Relaxed structures from a DFT study of Sc on In's site in In3AlAs4 (P-43m)

They can include metastable forms and reference structures, such as a clean host or a free molecule. Learned potentials proposed many of the starting structures, and made any amorphous part.

A periodic cell (Al6As24In17Sc, charge -2), relaxed in DD-RSH-CAM:
48
Lattice="-5.9727 -5.9727 5.9727 -5.9727 5.9727 5.9727 -5.9727 0 -11.9455" pbc="T T T"
In -8.623 0.46 -9.272
As -7.277 1.407 -7.191
In -9.068 -2.918 -6.046
In -8.895 2.995 -5.922
Al -5.988 -0.093 -5.819
As -10.559 -4.571 -4.608
As -13.188 -1.16 -4.636
As -10.534 1.484 -4.575
As -7.486 -1.501 -4.479
As -4.608 1.417 -4.441
Sc -12.306 -3.155 -3.208
In -9.13 -0.072 -2.983
In -11.99 2.999 -2.982
In -3.009 0.02 -2.925
As -10.742 -1.577 -1.534
As -7.52 1.385 -1.491
As -4.605 -1.453 -1.418
As -13.411 1.454 -1.401
As -10.55 4.538 -1.391
In -9.117 -3.012 -0.021
Al -6.178 -0.088 -0.041
Al -11.958 -0.036 -0.021
In -8.983 2.952 0.02
As -4.764 1.338 1.298
As -7.548 -1.501 1.441
As -10.543 1.381 1.449
As -7.457 4.59 1.408
As -13.342 -1.416 1.512
In -5.992 2.99 2.872
In -5.929 -2.867 3.008
In -14.983 0.019 2.987
In -11.991 2.925 3.009
In -11.906 -2.937 3.147
In -9.059 -0.086 3.082
As -4.348 -1.219 4.324
As -7.43 1.482 4.447
As -7.29 -4.575 4.486
As -13.433 1.413 4.587
As -10.361 -1.59 4.799
Al -5.861 0.12 5.77
Al -11.927 -0.043 5.935
In -8.982 2.961 5.968
In -8.545 -3.334 6.457
As -7.358 4.537 7.309
As -10.58 1.454 7.398
In -8.915 0.056 8.87
As -10.397 -1.516 10.386
Al -11.836 -0.095 11.814

A periodic cell (Al6As24In17Sc, charge -4), relaxed in DD-RSH-CAM:
48
Lattice="-5.9727 -5.9727 5.9727 -5.9727 5.9727 5.9727 -5.9727 0 -11.9455" pbc="T T T"
In -8.944 -0.1 -8.899
As -7.32 1.101 -7.306
In -9.103 -3.029 -5.926
Al -11.844 0.1 -5.91
Al -6.041 -0.259 -5.81
As -10.257 1.683 -4.843
As -10.701 -4.518 -4.474
As -13.183 -1.428 -4.515
As -4.647 1.304 -4.459
As -13.359 4.503 -4.544
As -7.548 -1.554 -4.364
In -11.824 2.869 -3.088
In -2.969 0 -2.96
In -9.056 0.19 -3.043
In -14.801 -0.067 -2.939
In -6.004 -2.982 -2.805
Sc -11.953 -2.94 -2.623
As -7.329 1.425 -1.421
As -13.388 1.541 -1.382
As -10.516 4.449 -1.388
As -4.528 -1.382 -1.336
As -10.574 -1.045 -1.336
In -9.743 -3.576 -0.752
In -14.142 -2.371 -0.711
In -8.893 2.961 0.006
Al -6.003 -0.013 0.125
Al -11.957 0.217 0.158
As -7.601 -1.587 1.16
As -4.471 1.435 1.478
As -7.35 4.545 1.455
As -13.347 -1.29 1.562
As -10.458 1.56 1.583
In -6.075 -2.891 2.846
In -8.834 -0.061 2.897
In -11.914 -2.939 3.012
In -5.924 2.993 3.028
In -15.042 0.088 3.063
As -7.4 -4.485 4.514
As -4.643 -1.456 4.54
As -7.371 1.41 4.54
As -10.418 -1.411 4.562
As -13.308 1.368 4.689
Al -6.015 -5.945 5.963
In -8.867 -2.924 6.039
Al -11.834 -0.011 6.031
In -8.95 2.948 5.979
As -10.459 1.422 7.482
As -10.561 -1.375 10.547

A periodic cell (Al6As24In17Sc, charge -3, net moment 1 μB), relaxed in DD-RSH-CAM:
48
Lattice="-5.9727 -5.9727 5.9727 -5.9727 5.9727 5.9727 -5.9727 0 -11.9455" pbc="T T T"
In -8.593 0.493 -9.284
As -7.262 1.388 -7.156
In -9.107 -2.939 -6.05
In -8.876 3.001 -5.925
Al -5.976 -0.121 -5.801
As -13.133 -1.138 -4.661
As -10.62 -4.551 -4.593
As -10.537 1.507 -4.581
As -7.499 -1.526 -4.485
As -4.609 1.385 -4.413
Sc -12.347 -3.134 -3.165
In -9.13 -0.064 -3
In -11.996 2.992 -2.974
In -2.984 0.005 -2.899
As -10.737 -1.569 -1.537
As -7.526 1.391 -1.499
As -4.624 -1.453 -1.42
As -13.421 1.446 -1.393
As -10.543 4.533 -1.395
In -9.149 -3.044 -0.027
Al -6.211 -0.107 -0.047
Al -11.949 -0.026 -0.02
In -8.986 2.959 0.024
As -4.773 1.292 1.275
As -7.567 -1.533 1.426
As -7.443 4.582 1.416
As -13.333 -1.406 1.516
As -10.54 1.381 1.458
In -5.952 2.972 2.85
In -5.927 -2.85 3.019
In -15.002 0.039 2.959
In -12.004 2.916 3.015
In -9.051 -0.106 3.073
In -11.895 -2.929 3.151
As -4.328 -1.2 4.305
As -7.431 1.49 4.423
As -7.3 -4.549 4.516
As -13.444 1.395 4.592
As -10.352 -1.586 4.816
Al -5.842 0.15 5.739
Al -11.925 -0.042 5.943
In -8.981 2.973 5.956
In -8.549 -3.301 6.51
As -7.355 4.531 7.303
As -10.581 1.468 7.401
In -8.892 0.048 8.835
As -10.382 -1.509 10.374
Al -11.835 -0.094 11.808

A periodic cell (Al6As24In17Sc, charge -1, net moment 1 μB), relaxed in DD-RSH-CAM:
48
Lattice="-5.9727 -5.9727 5.9727 -5.9727 5.9727 5.9727 -5.9727 0 -11.9455" pbc="T T T"
In -8.923 -0.028 -8.943
As -7.372 1.387 -7.369
In -8.993 -3.011 -5.964
In -8.933 2.974 -5.98
Al -5.984 -0.043 -5.937
As -13.33 -1.405 -4.573
As -10.585 -4.536 -4.541
As -7.424 -1.462 -4.518
As -10.502 1.44 -4.546
As -4.541 1.414 -4.54
Sc -11.969 -2.974 -2.951
In -8.96 0.001 -2.963
In -2.978 0.001 -2.985
In -11.939 2.975 -2.977
In -5.988 -2.989 -2.95
As -10.54 -1.399 -1.408
As -4.545 -1.415 -1.423
As -13.385 1.434 -1.418
As -7.384 1.442 -1.425
As -10.514 4.536 -1.42
In -8.984 -2.986 -0.022
Al -11.935 0.034 0.022
Al -5.963 0.009 0.009
In -8.959 2.982 -0.002
As -13.361 -1.425 1.43
As -7.412 -1.428 1.418
As -4.504 1.41 1.431
As -7.398 4.543 1.427
As -10.519 1.455 1.458
In -14.966 0.004 2.943
In -11.929 -2.975 2.98
In -5.976 -2.974 2.983
In -8.958 -0.003 2.983
In -5.943 2.987 2.954
As -7.391 -4.548 4.538
As -4.554 -1.424 4.542
As -13.402 1.408 4.542
As -7.397 1.455 4.508
As -10.511 -1.421 4.555
Al -5.975 0.041 5.947
Al -5.948 5.947 5.948
In -8.933 -2.974 5.981
Al -11.956 0.005 5.971
In -8.958 2.987 5.962
As -10.525 1.442 7.397
As -7.386 4.52 7.384
In -8.94 0.001 8.924
As -10.49 -1.441 10.491
